At the r2SCAN+rVV10 with HSE06 band edges level, Fm-3m Ba2MgWO6(111) on R-3 CaPdF6(01-12) shows a valence band offset ΔEv (positive if lower in CaPdF6) of 2.24 eV and a conduction band offset ΔEc (positive if lower in CaPdF6) of 2.09 eV.
At the r2SCAN with HSE06 band edges level, a film of LaPt2 on diamond(001) (remark: this method failed its lab check) shows an n-type Schottky barrier of 3.98 eV and a p-type Schottky barrier of 1.31 eV.